At the r²SCAN+rVV10 level, the etch step (*Ge)2Ge(OH)2 + H2O(g) + NH3(g) → (*Ge)Ge(OH)3 + *GeH + NH3(g) (H2O breaking the Ge-Ge back bond, with NH3 as the proton's relay; once the site has reacted with 1 H2O) on (2×1) Ge(100) with one hydrogen atom chemisorbed on each atom of the surface dimers (1.28 nm² cell) shows an equilibrium length of the product's new Ge-O bond of 1.79 Å and an equilibrium length of the product's new Ge-H bond of 1.54 Å. At the optB86b-vdW on r²SCAN geometries level, Hf impurity in cubic Ag (silver) (Fm-3m) (remark: the same calculation in r2SCAN missed its lab check on differences between solutes) shows an equilibrium activation enthalpy of vacancy-assisted diffusion, with its most stable site as the zero of energy of 1.92 eV. At the HSE06 ΔSCF level, an In atom (bonded to 5 O at 1.97 to 2.34 Å; 3.1 Å from the defect's centre; 0.4 Å into the amorphous SiO2 from the interface) at an O vacancy with added H and F (charge +2; 0.3 Å into the amorphous InGaZnO4 from the interface) in a stack of amorphous SiO2 on amorphous InGaZnO4 (remark: atoms' shifts narrowly missed their lab check; one small model of the interface; includes a wider rearrangement of the stack; includes this model's interface dipole) shows an In 3d CLS vs. mean BE inside defect-free a-InGaZnO<sub>4</sub> of 0.90 eV. At the r²SCAN-D4//ωB97X-D3(BJ) level, gaseous Ir(SiH2Cl)Cl4 (remark: the singlet is spin-contaminated, so the true gap may be twice this; a species has a lower, rearranged form; strong spin-orbit coupling is left out) shows a singlet–triplet gap (E<sub>S</sub> − E<sub>T</sub>) of 19.2 kJ mol⁻¹. At the r2SCAN meta-GGA level, a Zn atom (bonded to 4 O at 1.88 to 2.19 Å) in amorphous In-Zn mixed oxide with a molar In-to-Zn ratio of 1:3 (defect-free, quenched sample 6) (remark: such values missed their lab check; a learned potential made the glass) shows a ⁶⁷Zn quadrupolar coupling constant C_Q of 30.8 MHz and an asymmetry parameter η of the electric field gradient tensor of 0.52. According to PBEsol ΔSCF on r²SCAN+rVV10 geometries, a Cl atom (in Cl4Nb; bonded to Nb) of reacted NbCl5 (split into Cl4Nb (on Hf and O) and Cl (on Hf)) on bare m-HfO<sub>2</sub>(-111) surface (coverage 0.76 per nm²) (remark: its lab check passed, but had no case like this; other products may be lower) has a Cl 2p3/2 BE (vs. E<sub>vac</sub> of the adsorbate-free surface, one-point calibration to experiment) of 204.13 eV. According to HSE06 hybrid DFT, Si on C's site near the interface of Al2O3 on 4H-SiC(0001) (3.2 Å into the 4H-SiC from interface 2, the C face, (000-1), of 4H-SiC against Al2O3, at a site bonded to 4 Si) (remark: one site in one model; this method missed its lab check) has a +1/0 trap level above the valence band edge of 4H-SiC of 0.35 eV, an ε(+1/0) relative to the conduction band minimum of 4H-SiC, measured downward of 2.78 eV, a +1/0 CTL referenced to the VBM of amorphous Al<sub>2</sub>O<sub>3</sub> of 2.86 eV, a depth of the (+1/0) defect level below the conduction band edge of amorphous Al<sub>2</sub>O<sub>3</sub> of 2.57 eV, a 0/-2 trap level above the valence band edge of 4H-SiC of 2.39 eV and an ε(0/-2) relative to the conduction band minimum of 4H-SiC, measured downward of 0.74 eV. At the HSE06 hybrid DFT level, vacancy-mediated sulfur diffusion on the oxygen sublattice in tetragonal ZrSiO<sub>4</sub> (zirconium silicate) (I4<sub>1</sub>/amd) (path: the lowest for long-range travel, charge +2) (remark: not checked against measurements) shows a lowest eigenvalue of the saddle-point elastic dipole tensor relative to the orientation-averaged ground state (positive for lattice expansion) of -7.9 eV, an intermediate principal value of the saddle-point elastic dipole tensor relative to the orientation-averaged ground state (positive = expansive) of 12.6 eV and a max. principal value of the migration dipole tensor, transition state minus orientational average of the ground state (> 0 for expansion) of 19.9 eV.